{"formula": "HfMoB4", "sg": "Immm", "xc": "optB86b-vdW", "atomic volume [Å3/atom]": 9.3}